crystal  symmetry  system  functional  volume [Å3/atom]
In2GaAl2As5  I-4m2  -  optB88-vdW  26.2
monoclinic HfTi3Si2Ge2  Pm  under uniaxial strain of +0.5% in the [001] direction  PBEsol  15.7